Computed values

r2SCAN with HSE06 band edges run on B4C (Cm, No. 8), Bi-for-C substitution, at the 2a Wyckoff position, CN = 6 (B), d_avg = 1.74 Å, growth conditions most favourable for incorporation, Δμ(Bi) = 0 eV, Δμ(C) = -0.55 eV, zero = pure element (remark: not converged with the cell's size; an unsure finite-size correction; not checked against measurements) finished: E_form at the VBM (q = +3) = 6.94 eV
rev-vdW-DF2 run on (0001) surface of β-Si3N4 bearing 6.0 NH2 and 6.0 NH per square nanometer, band of the N-H stretch of NH bonded to two Si (one mode per cell) at the reacting site after the step N-H* + HfBr4 → N-HfBr3* + HBr, 1.5 nm² supercell (remark: not checked against measurements; the product may have lower forms) finished: absolute IR intensity A per cell (E-field perpendicular to the surface) = 0.2 km/mol
rev-vdW-DF2 run on Al migration in bulk Cu (remark: the same calculation in r2SCAN missed its lab check) finished: excess energy of Al on a substitutional site over the most favorable Al configuration there = 0.00 eV, energy of the Al–vacancy complex on Cu sites above the most stable Al configuration there = 1.07 eV
RPBE//rev-vdW-DF2 run on reaction HCOOH* → HCO* + OH* on Ru(10-15) precovered with 2.4 Me-amd per nm², 1.69 nm² cell, Me-amd: N,N'-dimethylacetamidinate (remark: the reactant is unbound in this method, so this means little) finished: forward activation barrier from the adsorbed reactant = 0.71 eV